First-principles data

Task: estimate the GGA-PBEsol result for Be2CdHgSe4 in I-4.
Answer: direction-averaged n(0) 2.824

Q: What does RS-DDH give for scheelite-type yttrium orthovanadate?
A: The calculated electronic band gap is 4.67 eV.
Measurements on YVO4 (I41/amd) find a band gap of 3.7 eV (phosphor host, Eu activated).